Calculated properties

Y2AuSi3 [Fmmm]
functional: DFT-r2SCAN
net spin moment: 0.00 μB/atom

Zr6Tc5Au [P-3m1], (01-14) surface
functional: DFT-r2SCAN
E$_{surf}$: 2.26 J m-2

(110) Th$_2$Al$_2$C$_3$ surface [Pnnm]
functional: DFT-PBEsol
E$_{surf}$: 1.70 J m-2

beta1-NiZn [P4/mmm], spin-orbit: if heavy
functional: DFT-r2SCAN
300 K resistivity of 8-nm-wide square nanowires from r2SCAN, corrected for spin-orbit interaction where applicable: 10.6 μΩ-cm

Sb2Te3 [Pnma], (100) surface
functional: r2SCAN+rVV10
IP: 4.85 eV

MgZr$_8$ [I4/mmm]
functional: DFT-r2SCAN
shear modulus: 34 GPa
modulus of elasticity in tension: 89 GPa

Cu2ZnSiSeS3 [Cm]
functional: r2SCAN+rVV10
maximum acousto-optical figure of merit n⁶p²/(ρv³) for longitudinal sound waves: 5.65 10⁻¹⁵ s³/kg
Brillouin figure (n⁷p²/ρv)_max: 333 10⁻⁹ m² s/kg
pressure derivative of the average refractive index (dn/dP): 0.26 10⁻³ per GPa
highest photoelastic stress coefficient: 31.12 per TPa

YScSe$_3$ [Cmcm]
functional: r2SCAN+rVV10
average volume per atom: 23.4 Å^3/atom